Relaxed structures from a DFT study of these cases:
- a layer of atomic O on the Al/Ru-terminated RuAl(110) surface; 5.3 O atoms/nm²
- subsurface interstitial O under the Al/Ru-terminated RuAl(110) surface
- inward diffusion of O at the Al/Ru-terminated RuAl(110) surface
- outward diffusion of O at the Al/Ru-terminated RuAl(110) surface
- the transition state for diffusion of O into the Al/Ru-terminated RuAl(110) surface

They can include metastable forms, forms that only their symmetry keeps from distorting, and reference structures, such as a clean host or a free molecule. Many lattices were held, and may come from another functional. Learned potentials proposed many of the starting structures, and made any amorphous part.

A slab (36 Al, 4 O and 36 Ru atoms), relaxed in rev-vdW-DF2 with the first 24 atoms held:
76
Lattice="8.9748 0 0 -2.9916 8.4615 0 0 0 24.1" pbc="T T F"
Ru 4.487 0 5.5
Al 1.994 0.705 5.5
Ru -0.499 1.41 5.5
Al 5.983 2.115 5.5
Ru 3.49 2.821 5.5
Al 0.997 3.526 5.5
Ru -1.496 4.231 5.5
Al 4.986 4.936 5.5
Ru 2.493 5.641 5.5
Al 0 6.346 5.5
Ru -2.493 7.051 5.5
Al 3.989 7.756 5.5
Al 0 0 7.615
Ru 6.482 0.705 7.615
Al 3.989 1.41 7.615
Ru 1.496 2.115 7.615
Al -0.997 2.821 7.615
Ru 5.485 3.526 7.615
Al 2.992 4.231 7.615
Ru 0.499 4.936 7.615
Al -1.994 5.641 7.615
Ru 4.487 6.346 7.615
Al 1.994 7.051 7.615
Ru -0.499 7.756 7.615
Ru 4.487 0 9.723
Al 1.993 0.705 9.711
Ru -0.494 1.415 9.729
Al 5.986 2.116 9.698
Ru 3.489 2.816 9.728
Al 1.001 3.527 9.71
Ru -1.496 4.231 9.723
Al 4.985 4.936 9.711
Ru 2.497 5.646 9.729
Al 0.003 6.347 9.697
Ru 6.481 7.047 9.728
Al 3.993 7.757 9.711
Ru 6.479 0.723 11.814
Ru 1.493 2.113 11.827
Ru 5.467 3.502 11.821
Al 2.983 4.228 11.845
Ru 0.496 4.954 11.813
Ru 4.484 6.343 11.827
Ru -0.517 7.733 11.821
Al 5.975 8.459 11.845
Al 3.972 1.395 11.852
Al -0.997 2.827 11.861
Al 6.964 5.626 11.852
Al 1.995 7.058 11.861
Al 1.973 0.665 13.897
Al 5.976 2.099 13.917
Al 0.928 3.557 13.88
Al 4.965 4.896 13.897
Al -0.007 6.329 13.917
Al 3.92 7.788 13.881
Ru 4.458 0.003 13.975
Ru -0.485 1.392 13.992
Ru 3.454 2.808 13.99
Ru 7.45 4.234 13.975
Ru 2.507 5.623 13.992
Ru 6.446 7.039 13.99
Ru 1.679 2.231 15.868
Ru 4.671 6.461 15.868
Ru 6.52 0.734 16.001
Ru 5.517 3.514 15.972
Ru 0.537 4.965 16.001
Ru -0.468 7.745 15.972
Al -0.906 2.884 16.132
Al 2.086 7.115 16.132
Al 4.071 1.304 16.18
Al -1.912 5.534 16.181
Al 0.128 0.218 16.32
Al 3.12 4.45 16.319
O 3.567 2.846 17.069
O -2.418 7.076 17.07
O 8.114 1.421 17.253
O 2.131 5.652 17.253

A slab (36 Al, 4 O and 36 Ru atoms), relaxed in rev-vdW-DF2 with the first 24 atoms held:
76
Lattice="8.9748 0 0 -2.9916 8.4615 0 0 0 24.1" pbc="T T F"
Ru 4.487 0 5.5
Al 1.994 0.705 5.5
Ru -0.499 1.41 5.5
Al 5.983 2.115 5.5
Ru 3.49 2.821 5.5
Al 0.997 3.526 5.5
Ru -1.496 4.231 5.5
Al 4.986 4.936 5.5
Ru 2.493 5.641 5.5
Al 0 6.346 5.5
Ru -2.493 7.051 5.5
Al 3.989 7.756 5.5
Al 0 0 7.615
Ru 6.482 0.705 7.615
Al 3.989 1.41 7.615
Ru 1.496 2.115 7.615
Al -0.997 2.821 7.615
Ru 5.485 3.526 7.615
Al 2.992 4.231 7.615
Ru 0.499 4.936 7.615
Al -1.994 5.641 7.615
Ru 4.487 6.346 7.615
Al 1.994 7.051 7.615
Ru -0.499 7.756 7.615
Al 1.992 0.703 9.71
Ru -0.5 1.417 9.72
Al 5.981 2.112 9.712
Ru 3.489 2.817 9.725
Al 0.999 3.531 9.707
Ru 7.475 4.224 9.724
Al 4.984 4.933 9.71
Ru 2.491 5.647 9.72
Al -0.002 6.343 9.712
Ru 6.481 7.048 9.725
Al 3.991 7.762 9.707
Ru 1.492 8.455 9.724
Al -0.002 0.013 11.837
Ru 6.481 0.702 11.828
Al 3.992 1.4 11.836
Ru 1.497 2.123 11.817
Ru 5.482 3.521 11.826
Al 2.99 4.244 11.838
Ru 0.497 4.933 11.828
Al -1.991 5.631 11.836
Ru 4.488 6.354 11.817
Ru -0.502 7.752 11.826
Al -0.995 2.819 11.862
Al 1.996 7.049 11.862
Al 1.99 0.731 13.897
Al 5.995 2.121 13.909
Ru 3.517 2.836 13.936
Al 1.006 3.505 13.921
Al 4.981 4.961 13.897
Al 0.012 6.352 13.909
Ru -2.466 7.067 13.936
Al 3.998 7.735 13.921
Ru 4.496 0.008 13.986
Ru 8.462 1.395 13.983
Ru -1.487 4.239 13.986
Ru 2.479 5.626 13.983
Ru 1.55 2.096 16.003
Ru 5.524 3.546 16.014
Ru 4.541 6.327 16.003
Ru -0.459 7.777 16.014
Al 0.052 0.027 16.125
Ru 6.525 0.789 16.07
Al 4.007 1.383 16.081
Al -0.786 2.918 16.075
Al 3.044 4.257 16.125
Ru 0.542 5.02 16.07
Al -1.976 5.614 16.081
Al 2.205 7.149 16.075
O 3.366 2.741 17.13
O 6.358 6.972 17.13
O 6.817 2.453 17.158
O 0.834 6.684 17.158

A slab (36 Al, 4 O and 36 Ru atoms), relaxed in rev-vdW-DF2 with the first 24 atoms held:
76
Lattice="8.9748 0 0 -2.9916 8.4615 0 0 0 24.1" pbc="T T F"
Ru 4.487 0 5.5
Al 1.994 0.705 5.5
Ru -0.499 1.41 5.5
Al 5.983 2.115 5.5
Ru 3.49 2.821 5.5
Al 0.997 3.526 5.5
Ru -1.496 4.231 5.5
Al 4.986 4.936 5.5
Ru 2.493 5.641 5.5
Al 0 6.346 5.5
Ru -2.493 7.051 5.5
Al 3.989 7.756 5.5
Al 0 0 7.615
Ru 6.482 0.705 7.615
Al 3.989 1.41 7.615
Ru 1.496 2.115 7.615
Al -0.997 2.821 7.615
Ru 5.485 3.526 7.615
Al 2.992 4.231 7.615
Ru 0.499 4.936 7.615
Al -1.994 5.641 7.615
Ru 4.487 6.346 7.615
Al 1.994 7.051 7.615
Ru -0.499 7.756 7.615
Al 1.995 0.704 9.716
Ru -0.499 1.412 9.718
Al 5.979 2.118 9.711
Ru 3.49 2.821 9.719
Al 0.998 3.528 9.716
Ru -1.495 4.23 9.718
Al 4.986 4.938 9.716
Ru 2.491 5.644 9.722
Al -0.004 6.345 9.717
Ru -2.491 7.053 9.718
Al 3.991 7.751 9.711
Ru 1.497 8.458 9.72
Ru 6.469 0.699 11.817
Al 3.983 1.417 11.848
Ru 1.5 2.117 11.833
Al -1 2.827 11.818
Ru 5.483 3.524 11.827
Al 2.994 4.223 11.848
Ru 0.504 4.938 11.841
Al 6.976 5.646 11.828
Ru 4.476 6.343 11.83
Ru -0.494 7.757 11.838
Al 5.983 8.449 11.821
Al 1.99 7.049 11.852
Al 1.983 0.716 13.937
Ru 8.466 1.406 13.907
Al 5.982 2.097 13.898
Al 1.004 3.53 13.924
Al 4.991 4.938 13.91
Al -0.004 6.332 13.926
Al 3.992 7.771 13.904
Ru 4.479 0.004 13.984
Ru 3.496 2.821 13.985
Ru -1.494 4.242 13.952
Ru 2.492 5.631 13.989
Ru -2.491 7.046 13.951
Al 7.968 2.792 15.924
Al 0.057 0.083 15.983
Ru 5.521 3.342 16.041
Al 6.696 5.508 16.015
Ru 4.458 6.511 16.04
Al 1.857 7.008 15.991
Ru 6.537 0.72 16.13
Al 3.725 1.281 16.072
Ru 1.408 2.207 16.071
Al 3.244 4.326 16.066
Ru -0.557 7.609 16.089
Ru 0.447 4.901 16.249
O 1.902 3.86 17.145
O 5.064 1.73 17.169
O -0.991 5.954 17.169
O 3.097 7.47 17.193

A slab (36 Al, 4 O and 36 Ru atoms), relaxed in rev-vdW-DF2 with the first 24 atoms held:
76
Lattice="8.9748 0 0 -2.9916 8.4615 0 0 0 24.1" pbc="T T F"
Ru 4.487 0 5.5
Al 1.994 0.705 5.5
Ru -0.499 1.41 5.5
Al 5.983 2.115 5.5
Ru 3.49 2.821 5.5
Al 0.997 3.526 5.5
Ru -1.496 4.231 5.5
Al 4.986 4.936 5.5
Ru 2.493 5.641 5.5
Al 0 6.346 5.5
Ru -2.493 7.051 5.5
Al 3.989 7.756 5.5
Al 0 0 7.615
Ru 6.482 0.705 7.615
Al 3.989 1.41 7.615
Ru 1.496 2.115 7.615
Al -0.997 2.821 7.615
Ru 5.485 3.526 7.615
Al 2.992 4.231 7.615
Ru 0.499 4.936 7.615
Al -1.994 5.641 7.615
Ru 4.487 6.346 7.615
Al 1.994 7.051 7.615
Ru -0.499 7.756 7.615
Ru 4.486 0.003 9.73
Al 1.991 0.709 9.706
Ru -0.499 1.41 9.727
Al 5.985 2.111 9.707
Ru 3.491 2.818 9.731
Al 1 3.52 9.711
Ru -1.494 4.233 9.724
Al 4.985 4.934 9.7
Ru 2.492 5.641 9.729
Al 0.001 6.348 9.701
Ru 6.479 7.048 9.724
Al 3.986 7.762 9.711
Al 8.965 0.002 11.833
Ru 6.481 0.711 11.833
Ru 1.496 2.108 11.834
Al -0.989 2.817 11.834
Ru 5.479 3.525 11.811
Ru 0.51 4.948 11.813
Al -1.994 5.641 11.849
Ru 4.475 6.332 11.811
Ru -0.492 7.759 11.809
Al 3.989 1.411 11.881
Al 2.989 4.221 11.873
Al 1.996 7.06 11.872
Al 2.02 0.673 13.895
Al 5.956 2.147 13.894
Al 1.008 3.545 13.897
Ru -1.47 4.219 13.944
Al 5.009 4.92 13.897
Al -0.024 6.363 13.896
Ru 6.455 7.061 13.943
Al 3.978 7.733 13.896
Ru 4.498 0 14.038
Ru 8.475 1.409 13.993
Ru 3.479 2.82 14.037
Ru 2.491 5.64 13.998
Ru 6.603 0.781 15.889
Ru 1.371 2.035 15.89
Ru 5.511 3.545 15.995
Ru 0.517 4.992 15.955
Al 6.977 5.641 15.996
Ru 4.461 6.288 15.955
Ru -0.527 7.733 15.996
Al -1.008 2.985 16.182
Al 5.992 8.293 16.178
Al 3.987 1.409 16.315
Al 2.921 4.08 16.309
Al 2.058 7.2 16.311
O 8.475 1.407 17.03
O 2.496 5.641 17.125
O 3.916 2.937 17.3
O 1.067 8.345 17.304

A slab (36 Al, 4 O and 36 Ru atoms), relaxed in rev-vdW-DF2 with the first 24 atoms held:
76
Lattice="8.9748 0 0 -2.9916 8.4615 0 0 0 24.1" pbc="T T F"
Ru 4.487 0 5.5
Al 1.994 0.705 5.5
Ru -0.499 1.41 5.5
Al 5.983 2.115 5.5
Ru 3.49 2.821 5.5
Al 0.997 3.526 5.5
Ru -1.496 4.231 5.5
Al 4.986 4.936 5.5
Ru 2.493 5.641 5.5
Al 0 6.346 5.5
Ru -2.493 7.051 5.5
Al 3.989 7.756 5.5
Al 0 0 7.615
Ru 6.482 0.705 7.615
Al 3.989 1.41 7.615
Ru 1.496 2.115 7.615
Al -0.997 2.821 7.615
Ru 5.485 3.526 7.615
Al 2.992 4.231 7.615
Ru 0.499 4.936 7.615
Al -1.994 5.641 7.615
Ru 4.487 6.346 7.615
Al 1.994 7.051 7.615
Ru -0.499 7.756 7.615
Ru 4.492 0.003 9.741
Al 1.992 0.7 9.691
Ru 8.47 1.407 9.726
Al 5.983 2.117 9.712
Ru 3.488 2.817 9.741
Al 0.995 3.52 9.702
Ru -1.497 4.235 9.727
Al 4.983 4.932 9.692
Ru 2.492 5.642 9.74
Al -0.004 6.355 9.694
Ru 6.477 7.046 9.725
Al 3.988 7.757 9.714
Ru 6.482 0.712 11.83
Ru 1.511 2.091 11.799
Al -1.001 2.833 11.824
Ru 5.463 3.544 11.821
Ru 0.507 4.963 11.792
Al -1.991 5.643 11.849
Ru 4.479 6.311 11.815
Ru -0.475 7.773 11.822
Al 5.981 8.449 11.828
Al 4 1.419 11.894
Al 2.983 4.223 11.892
Al 2.009 7.059 11.896
Al 0.947 3.488 13.761
Al 4.064 7.697 13.836
Al 2.016 0.717 13.924
Ru 8.469 1.403 13.946
Al 6.013 2.211 13.851
Al 0.034 6.392 13.884
Ru -2.46 7.067 13.941
Ru -1.458 4.255 13.976
Al 5.047 4.962 13.971
Ru 4.569 0.043 14.077
Ru 3.506 2.844 14.084
Ru 2.509 5.628 14.079
O 2.341 3.977 15.641
Ru 6.281 0.608 15.806
Ru 1.424 2.168 15.935
Ru 0.389 4.885 15.883
Ru 5.584 3.448 16.016
Ru 4.49 6.459 16.011
Ru -0.494 7.727 15.979
Al 6.897 5.652 16.089
Al 5.969 8.417 16.118
Al 7.914 2.715 16.171
Al 3.897 1.382 16.397
Al 1.9 6.99 16.41
Al 3.495 4.39 17.01
O -0.148 1.447 17.156
O 3.987 2.787 17.538
O 2.848 5.938 17.53

A slab (36 Al, 4 O and 36 Ru atoms), relaxed in rev-vdW-DF2 with the first 24 atoms held:
76
Lattice="8.9748 0 0 -2.9916 8.4615 0 0 0 24.1" pbc="T T F"
Ru 4.487 0 5.5
Al 1.994 0.705 5.5
Ru -0.499 1.41 5.5
Al 5.983 2.115 5.5
Ru 3.49 2.821 5.5
Al 0.997 3.526 5.5
Ru -1.496 4.231 5.5
Al 4.986 4.936 5.5
Ru 2.493 5.641 5.5
Al 0 6.346 5.5
Ru -2.493 7.051 5.5
Al 3.989 7.756 5.5
Al 0 0 7.615
Ru 6.482 0.705 7.615
Al 3.989 1.41 7.615
Ru 1.496 2.115 7.615
Al -0.997 2.821 7.615
Ru 5.485 3.526 7.615
Al 2.992 4.231 7.615
Ru 0.499 4.936 7.615
Al -1.994 5.641 7.615
Ru 4.487 6.346 7.615
Al 1.994 7.051 7.615
Ru -0.499 7.756 7.615
Ru 4.492 0 9.728
Al 1.994 0.712 9.692
Ru -0.5 1.415 9.729
Al 5.985 2.12 9.711
Ru 3.497 2.825 9.736
Al 1.001 3.529 9.692
Ru -1.496 4.232 9.735
Al 4.987 4.939 9.719
Ru 2.497 5.641 9.734
Al 0.006 6.337 9.696
Ru 6.481 7.044 9.728
Al 3.995 7.752 9.705
Al 8.964 0.007 11.831
Ru 6.478 0.695 11.819
Ru 1.502 2.134 11.794
Ru 5.479 3.522 11.841
Ru 0.5 4.918 11.817
Ru 4.466 6.354 11.843
Ru -0.508 7.748 11.772
Al 3.993 1.395 11.863
Al 7.96 2.825 11.855
Al 2.997 4.238 11.877
Al 6.965 5.625 11.863
Al 1.984 7.047 11.869
Al 1.981 0.719 13.786
Al -0.045 6.33 13.804
Al 5.993 2.052 13.883
Al 0.959 3.484 13.865
Al 4.973 4.988 13.927
Ru -2.499 7.088 13.943
Al 3.973 7.766 13.937
Ru -0.48 1.415 13.983
Ru 3.576 2.779 13.995
Ru 7.477 4.229 14.047
Ru 2.477 5.667 14.03
Ru 1.454 8.427 14.033
O 1.844 4.032 15.478
Ru 1.661 1.902 15.943
Ru 5.654 3.546 15.915
Ru -0.439 7.806 15.885
Ru 6.488 0.746 16.006
Ru 4.474 6.403 16.033
Ru 0.236 5.251 16.053
Al 6.838 5.776 16.122
Al 0.003 0.004 16.16
Al -0.858 2.785 16.237
Al 4.14 1.453 16.284
Al 2.035 7.186 16.318
Al 3.279 4.226 16.654
O 8.159 1.257 17.25
O 2.757 5.823 17.291
O 3.166 2.581 17.363

A slab (36 Al, 4 O and 36 Ru atoms), relaxed in rev-vdW-DF2 with the first 24 atoms held:
76
Lattice="8.9748 0 0 -2.9916 8.4615 0 0 0 24.1" pbc="T T F"
Ru 4.487 0 5.5
Al 1.994 0.705 5.5
Ru -0.499 1.41 5.5
Al 5.983 2.115 5.5
Ru 3.49 2.821 5.5
Al 0.997 3.526 5.5
Ru -1.496 4.231 5.5
Al 4.986 4.936 5.5
Ru 2.493 5.641 5.5
Al 0 6.346 5.5
Ru -2.493 7.051 5.5
Al 3.989 7.756 5.5
Al 0 0 7.615
Ru 6.482 0.705 7.615
Al 3.989 1.41 7.615
Ru 1.496 2.115 7.615
Al -0.997 2.821 7.615
Ru 5.485 3.526 7.615
Al 2.992 4.231 7.615
Ru 0.499 4.936 7.615
Al -1.994 5.641 7.615
Ru 4.487 6.346 7.615
Al 1.994 7.051 7.615
Ru -0.499 7.756 7.615
Ru 4.489 0.002 9.724
Al 1.99 0.708 9.702
Ru 8.473 1.411 9.729
Al 5.988 2.11 9.711
Ru 3.494 2.818 9.725
Al 1 3.522 9.703
Ru -1.496 4.232 9.726
Al 4.984 4.94 9.713
Ru 2.494 5.644 9.724
Al 0 6.346 9.7
Ru 6.477 7.046 9.727
Al 3.99 7.758 9.717
Al 8.961 0.002 11.84
Ru 1.494 2.114 11.821
Al 7.977 2.815 11.838
Ru 5.487 3.52 11.822
Al 2.997 4.218 11.841
Ru 0.509 4.94 11.81
Ru 4.47 6.343 11.846
Al 1.99 7.053 11.848
Ru -0.501 7.756 11.806
Ru 6.474 0.706 11.853
Al 3.981 1.418 11.854
Al 6.962 5.633 11.852
Al -0.106 6.318 13.812
Al 2.026 0.7 13.871
Al 5.987 2.134 13.919
Al 1.027 3.537 13.881
Al 5.047 4.93 13.914
Ru 4.516 0.044 13.987
Ru -0.476 1.428 13.997
Ru 3.499 2.835 14.017
Ru -1.464 4.197 13.982
Ru 2.571 5.613 13.976
Ru 6.471 7.079 13.973
Al 4.018 7.782 13.953
O 1.12 6.718 15.204
Ru 1.347 2.014 15.915
Ru 6.442 0.752 15.989
Ru 5.464 3.522 15.999
Ru 0.454 4.809 15.995
Ru 4.409 6.279 15.981
Ru -0.596 7.863 16.048
Al 6.922 5.627 16.056
Al 5.904 8.297 16.243
Al 3.942 1.404 16.253
Al 7.894 2.902 16.272
Al 2.899 4.088 16.361
Al 2.062 7.303 16.715
O 8.345 1.342 17.128
O 2.595 5.661 17.22
O 3.884 2.898 17.306

A slab (36 Al, 4 O and 36 Ru atoms), relaxed in rev-vdW-DF2 with the first 24 atoms held:
76
Lattice="8.9748 0 0 -2.9916 8.4615 0 0 0 24.1" pbc="T T F"
Ru 4.487 0 5.5
Al 1.994 0.705 5.5
Ru -0.499 1.41 5.5
Al 5.983 2.115 5.5
Ru 3.49 2.821 5.5
Al 0.997 3.526 5.5
Ru -1.496 4.231 5.5
Al 4.986 4.936 5.5
Ru 2.493 5.641 5.5
Al 0 6.346 5.5
Ru -2.493 7.051 5.5
Al 3.989 7.756 5.5
Al 0 0 7.615
Ru 6.482 0.705 7.615
Al 3.989 1.41 7.615
Ru 1.496 2.115 7.615
Al -0.997 2.821 7.615
Ru 5.485 3.526 7.615
Al 2.992 4.231 7.615
Ru 0.499 4.936 7.615
Al -1.994 5.641 7.615
Ru 4.487 6.346 7.615
Al 1.994 7.051 7.615
Ru -0.499 7.756 7.615
Ru 4.501 0.004 9.75
Al 2.001 0.709 9.705
Ru 8.478 1.389 9.711
Al 5.995 2.119 9.697
Al 1.022 3.524 9.694
Ru 7.466 4.254 9.707
Al 4.973 4.941 9.715
Ru 2.487 5.642 9.733
Al 0.004 6.356 9.7
Ru 6.479 7.045 9.721
Al 3.989 7.745 9.716
Ru 3.504 2.821 9.756
Al -0.813 2.897 11.633
Ru 6.463 0.655 11.84
Ru 5.435 3.547 11.846
Ru 0.505 4.969 11.829
Ru -0.507 7.75 11.822
Al -2.985 8.445 11.827
Al 3.964 1.393 11.907
Ru 1.505 2.095 11.85
Al 2.97 4.236 11.876
Al -1.996 5.655 11.852
Ru 4.473 6.333 11.854
Al 1.994 7.043 11.883
O 6.984 2.445 12.955
Al 2.013 0.665 13.92
Al 0.981 3.547 13.91
Al -0.04 6.355 13.914
Ru 8.49 1.357 14.033
Ru 3.413 2.839 14.037
Ru 7.462 4.264 14.029
Al 4.946 4.933 13.997
Ru 2.459 5.62 14.025
Ru 6.432 7.058 13.983
Al 3.937 7.716 13.993
Ru 1.461 8.417 14.014
Al 5.726 2.043 14.218
Ru 1.312 2.01 15.919
Ru 0.369 4.961 15.984
Ru 4.384 6.301 16.046
Ru -0.561 7.703 16.044
Ru 6.457 0.67 16.08
Ru 5.425 3.539 16.119
Al 6.853 5.634 16.105
Al 3.869 1.345 16.239
Al 1.906 7.114 16.229
Al 5.925 8.297 16.237
Al 7.862 2.907 16.271
Al 2.807 4.104 16.336
O 8.345 1.349 17.138
O 2.53 5.687 17.189
O 3.747 2.859 17.28

A slab (36 Al, 4 O and 36 Ru atoms), relaxed in rev-vdW-DF2 with the first 24 atoms held:
76
Lattice="8.9748 0 0 -2.9916 8.4615 0 0 0 24.1" pbc="T T F"
Ru 4.487 0 5.5
Al 1.994 0.705 5.5
Ru -0.499 1.41 5.5
Al 5.983 2.115 5.5
Ru 3.49 2.821 5.5
Al 0.997 3.526 5.5
Ru -1.496 4.231 5.5
Al 4.986 4.936 5.5
Ru 2.493 5.641 5.5
Al 0 6.346 5.5
Ru -2.493 7.051 5.5
Al 3.989 7.756 5.5
Al 0 0 7.615
Ru 6.482 0.705 7.615
Al 3.989 1.41 7.615
Ru 1.496 2.115 7.615
Al -0.997 2.821 7.615
Ru 5.485 3.526 7.615
Al 2.992 4.231 7.615
Ru 0.499 4.936 7.615
Al -1.994 5.641 7.615
Ru 4.487 6.346 7.615
Al 1.994 7.051 7.615
Ru -0.499 7.756 7.615
Al 1.969 0.707 9.693
Al 5.973 2.112 9.698
Ru 3.486 2.843 9.713
Al 0.987 3.523 9.709
Ru 7.465 4.231 9.748
Al 4.984 4.945 9.716
Ru 2.495 5.643 9.727
Al -0.002 6.335 9.698
Ru -2.491 7.048 9.729
Al 3.996 7.751 9.721
Ru 1.509 8.441 9.703
Ru 8.464 1.407 9.751
Al 3.811 1.334 11.637
Ru 5.497 3.571 11.845
Ru 0.515 4.953 11.825
Ru -0.499 7.724 11.822
Ru 6.526 0.691 11.853
Ru 1.492 2.133 11.853
Al -0.969 2.843 11.879
Al 2.98 4.248 11.853
Al -1.99 5.641 11.876
Ru 4.495 6.347 11.857
Al 2.004 7.039 11.857
Al -2.977 8.458 11.855
O 4.963 1.783 12.981
Al 2.037 0.671 13.897
Al 1.011 3.573 13.925
Al 0.027 6.361 13.92
Ru -0.416 1.408 13.993
Ru -1.437 4.267 13.997
Al 5.056 4.972 13.997
Ru 2.534 5.645 14.028
Ru -2.47 7.075 13.984
Al 4.047 7.764 13.999
Ru 1.535 8.419 14.044
Ru 3.476 2.876 14.087
Al 6.238 2.202 14.218
Ru 1.517 2.083 15.914
Ru 0.506 5.002 16.014
Ru 4.507 6.344 16.047
Ru -0.437 7.755 16.023
Ru 6.542 0.7 16.102
Ru 5.517 3.566 16.105
Al -1.988 5.656 16.081
Al -0.937 2.938 16.22
Al -2.923 8.375 16.196
Al 4.046 1.362 16.305
Al 2.027 7.148 16.252
Al 2.957 4.167 16.379
O 8.403 1.373 17.131
O 2.613 5.726 17.225
O 3.852 2.883 17.313

A slab (36 Al, 4 O and 36 Ru atoms), relaxed in rev-vdW-DF2 with the first 24 atoms held:
76
Lattice="8.9748 0 0 -2.9916 8.4615 0 0 0 24.1" pbc="T T F"
Ru 4.487 0 5.5
Al 1.994 0.705 5.5
Ru -0.499 1.41 5.5
Al 5.983 2.115 5.5
Ru 3.49 2.821 5.5
Al 0.997 3.526 5.5
Ru -1.496 4.231 5.5
Al 4.986 4.936 5.5
Ru 2.493 5.641 5.5
Al 0 6.346 5.5
Ru -2.493 7.051 5.5
Al 3.989 7.756 5.5
Al 0 0 7.615
Ru 6.482 0.705 7.615
Al 3.989 1.41 7.615
Ru 1.496 2.115 7.615
Al -0.997 2.821 7.615
Ru 5.485 3.526 7.615
Al 2.992 4.231 7.615
Ru 0.499 4.936 7.615
Al -1.994 5.641 7.615
Ru 4.487 6.346 7.615
Al 1.994 7.051 7.615
Ru -0.499 7.756 7.615
Ru 4.49 0.004 9.684
Al 1.981 0.723 9.708
Ru 8.46 1.407 9.743
Al 5.974 2.134 9.715
Ru 3.482 2.837 9.713
Al 0.987 3.516 9.707
Ru -1.494 4.236 9.728
Al 4.995 4.942 9.707
Ru 2.502 5.624 9.711
Al 0.011 6.335 9.71
Ru -2.476 7.051 9.745
Al 4.002 7.736 9.714
Ru 6.513 0.718 11.826
Al 3.914 1.636 11.845
Ru 1.479 2.125 11.841
Al 7.966 2.831 11.842
Ru 5.489 3.556 11.849
Ru 0.502 4.918 11.831
Ru 4.505 6.325 11.848
Al 2.078 6.837 11.841
Ru -0.519 7.756 11.82
Al 2.993 4.23 11.929
Al -1.977 5.638 11.866
Al 5.982 8.458 11.852
O 4.487 0.004 12.442
Al 1.905 0.793 13.939
Al 5.978 2.226 13.938
Al 1.019 3.515 13.944
Al 0.003 6.254 13.904
Al 4.092 7.677 13.935
Ru 8.4 1.411 13.969
Ru -1.478 4.214 13.989
Al 5.013 4.952 13.982
Ru -2.432 7.067 13.987
Ru 3.497 2.815 14.113
Ru 2.49 5.657 14.111
Ru 4.461 0 14.485
Ru 6.275 0.615 15.924
Ru 1.302 2.097 16.015
Ru 0.331 4.867 16.015
Ru -0.438 7.734 15.953
Ru 5.457 3.532 16.071
Al 6.892 5.625 16.08
Ru 4.464 6.332 16.07
Al 5.919 8.373 16.137
Al 7.82 2.783 16.198
Al 3.761 1.501 16.476
Al 2.856 4.147 16.456
Al 1.912 6.872 16.514
O 8.484 1.37 17.153
O 3.907 3.012 17.437
O 2.921 5.698 17.416

A slab (36 Al, 4 O and 36 Ru atoms), relaxed in rev-vdW-DF2 with the first 24 atoms held:
76
Lattice="8.9748 0 0 -2.9916 8.4615 0 0 0 24.1" pbc="T T F"
Ru 4.487 0 5.5
Al 1.994 0.705 5.5
Ru -0.499 1.41 5.5
Al 5.983 2.115 5.5
Ru 3.49 2.821 5.5
Al 0.997 3.526 5.5
Ru -1.496 4.231 5.5
Al 4.986 4.936 5.5
Ru 2.493 5.641 5.5
Al 0 6.346 5.5
Ru -2.493 7.051 5.5
Al 3.989 7.756 5.5
Al 0 0 7.615
Ru 6.482 0.705 7.615
Al 3.989 1.41 7.615
Ru 1.496 2.115 7.615
Al -0.997 2.821 7.615
Ru 5.485 3.526 7.615
Al 2.992 4.231 7.615
Ru 0.499 4.936 7.615
Al -1.994 5.641 7.615
Ru 4.487 6.346 7.615
Al 1.994 7.051 7.615
Ru -0.499 7.756 7.615
Ru 4.491 0.002 9.73
Al 1.993 0.703 9.708
Ru 8.475 1.409 9.727
Al 5.985 2.12 9.703
Ru 3.486 2.815 9.73
Al 0.997 3.524 9.707
Ru -1.497 4.234 9.727
Al 4.986 4.932 9.703
Ru 2.496 5.645 9.732
Al -0.001 6.351 9.697
Ru 6.478 7.049 9.726
Al 3.992 7.756 9.714
Ru 6.482 0.722 11.818
Ru 1.5 2.113 11.823
Al 7.973 2.829 11.83
Ru 5.455 3.514 11.827
Ru 0.507 4.959 11.806
Al 6.97 5.632 11.85
Ru 4.478 6.324 11.824
Ru -0.496 7.747 11.827
Al 5.98 8.454 11.834
Al 3.983 1.388 11.862
Al 2.981 4.229 11.861
Al 1.996 7.068 11.874
Al 0.925 3.533 13.825
Al 4.007 7.757 13.846
Al 2.013 0.696 13.901
Al 6.01 2.154 13.898
Al 5.041 4.935 13.943
Al 0.002 6.353 13.903
Ru 4.523 0.017 14.042
Ru -0.485 1.405 13.964
Ru 3.531 2.812 14.018
Ru -1.481 4.231 13.956
Ru 2.522 5.668 14.028
Ru -2.486 7.061 13.957
O 2.305 3.914 15.376
Ru 6.377 0.624 15.907
Ru 1.443 2.11 15.926
Ru 5.509 3.485 16.027
Ru 0.435 5.008 15.992
Ru 4.563 6.477 15.958
Ru -0.516 7.736 15.976
Al 7.914 2.818 16.129
Al 6.962 5.592 16.076
Al 0 0.013 16.209
Al 3.946 1.369 16.333
Al 1.983 7.058 16.37
Al 3.293 4.497 16.866
O -0.187 1.556 17.177
O 3.831 2.87 17.365
O 1.993 5.579 17.451
